## quadruple perovskite LaCu<sub>3</sub>Cr<sub>4</sub>O<sub>12</sub>
r²SCAN+U results
calculated density: 6.18 g cm⁻³
energy above the convex hull of competing phases: -19 meV atom⁻¹

## ZnTe6O13 (R-3)
r2SCAN results
remark: without LO-TO splitting
highest Γ-point phonon frequency: 781 1/cm

## irarsite (IrAsS) (P2<sub>1</sub>3, cubic), carriers: electrons
HSE06 results
minimum direct CB1–CB2 splitting near the CBM (HSE06, up to 5 eV): 0.47 eV

## PdAg<sub>2</sub>S (Cmcm, orthorhombic)
r2SCAN results
calculated density: 8.46 g cm⁻³
energy above the convex hull of competing phases: 38 meV atom⁻¹
E<sub>coh</sub> per atom: 3.39 eV per atom
Fermi-level density of states: 0.10 per eV per atom

## HfZr<sub>2</sub> (P6/mmm, hexagonal)
r2SCAN results
calculated density: 8.84 g cm⁻³
energy above the convex hull of competing phases: -19 meV atom⁻¹
E<sub>coh</sub> per atom: 5.96 eV per atom
Fermi-level density of states: 0.67 per eV per atom

## (10-11) Fe<sub>5</sub>Ir<sub>3</sub> surface (R-3m, rhombohedral)
r²SCAN+rVV10 results
surface energy σ: 2.50 J/m^2

## (110) Sc<sub>5</sub>BS<sub>4</sub> surface (I4/m, tetragonal)
r2SCAN results
electron work function: 2.92 eV

## PbGe(BO3)2 (R-3)
r2SCAN results
ΔH<sub>f</sub>: -2.11 eV per atom

## Lu2V2O7 (C2/m), (20-1) surface
r2SCAN results
surface energy σ: 0.87 J/m^2

## cementite (iron carbide) (Pnma, orthorhombic), (111) face
r2SCAN results
electron work function: 4.17 eV

## Fe<sub>5</sub>Ni<sub>2</sub> (I4/mmm, tetragonal)
PBEsol results
lowest principal resistivity ρ<sub>min</sub> at 300 K (phonon scattering only): 5.86 μΩ-cm
mean current spin polarization ⟨P⟩ (e-ph scattering only): 80 %
magnitude of the average transport spin polarization (electron–phonon scattering only): 80 %
largest phonon-limited transport spin polarisation along any direction: 91 %

## YZr<sub>2</sub>Ru<sub>3</sub> (P4/mmm, tetragonal)
isotropic Eliashberg theory in r²SCAN results
T<sub>c</sub> (isotropic Migdal–Eliashberg): 0.0 K

## AgGeSiP3 (Cm)
r²SCANh results
theoretical minimum vertical gap between the valence and conduction bands: 0.48 eV
calculated density: 4.17 g cm⁻³
energy above the convex hull of competing phases: 23 meV atom⁻¹

## Cu<sub>2</sub>SnBr<sub>6</sub> (R-3, rhombohedral)
HSE06 results
net spin moment: 0.00 μB per atom

## Fe<sub>2</sub>Co<sub>2</sub>Ge (R-3m, rhombohedral)
PBEsol results
mean current spin polarization ⟨P⟩ (e-ph scattering only): 79 %
largest phonon-limited transport spin polarisation along any direction: 80 %
magnitude of the average transport spin polarization (electron–phonon scattering only): 79 %
lowest principal resistivity ρ<sub>min</sub> at 300 K (phonon scattering only): 6.76 μΩ-cm

## TaNi5 (Cmmm)
r²SCAN+rVV10 results
calculated density: 11.56 g cm⁻³
energy above the convex hull of competing phases: 29 meV atom⁻¹
E<sub>coh</sub> per atom: 5.66 eV per atom
Fermi-level density of states: 0.72 per eV per atom

## AlSiCN (P3m1, trigonal)
r2SCAN results
calculated density: 3.25 g cm⁻³
energy above the convex hull of competing phases: 40 meV atom⁻¹
E<sub>coh</sub> per atom: 6.09 eV per atom

## MnTi<sub>2</sub>S<sub>6</sub> (P-3m1, trigonal)
r2SCAN results
remark: the magnetic order is undecided
maximum local magnetic moment: 3.06 μ_B
volume magnetization μ<sub>0M</sub>: 0.20 T
energy advantage of parallel spin alignment over the best alternative arrangement: 0.0 meV per magnetic atom

## Sr<sub>2</sub>Ir<sub>2</sub>Cu (Immm, orthorhombic)
r2SCAN results
K<sub>0</sub>: 89 GPa

## CaMg4Ir (Pmma)
PBEsol results
elastic shear modulus: 25 GPa
tensile modulus: 63 GPa

## K<sub>2</sub>V<sub>3</sub>O<sub>8</sub> fresnoite
HSE06, on the structure from r²SCAN+U, of the electrons alone, at long wavelengths results
linear birefringence: 0.215
refractive index: 1.774

## Ca<sub>6</sub>RuO<sub>8</sub> (Fm-3m, cubic)
r2SCAN results
calculated density: 3.72 g cm⁻³
energy above the convex hull of competing phases: 10 meV atom⁻¹
E<sub>coh</sub> per atom: 5.60 eV per atom

## Zr<sub>2</sub>MnFe<sub>3</sub> (R-3m, rhombohedral)
r²SCAN+DMFT at 600 K with a fixed double counting, paramagnetic, from the conductivity under 0.5 eV results
plasma energy ħω_p from σ<sub>1</sub>(ω) below 0.5 eV in dynamical mean-field theory: 4.24 eV

## FePd4 (I4/m)
Meep, on r²SCAN results
WGP ER (λ = 193 nm): 8.7 dB
wire-grid transmittance T at λ = 193 nm: 23 %